DFT results

MgAl2CSi (P3m1), at 3 GPa by DFT (r2SCAN) => calculated band gap 0.00 eV
In2Ga5P7 (#160), -1.5% equibiaxial strain in (0001) by PET-OMat-S (machine-learned potential) => volume 21.9 Å³/atom
In2AlAsSb2 (#156), -1.6% equibiaxial strain in (0001) by MACE-MPA-0 (machine-learned potential) => volume 30.9 Å³/atom
TaTi2Si3C6 (#156) by PET-MAD-S 1.6 (machine-learned potential) => formation energy -0.26 eV/atom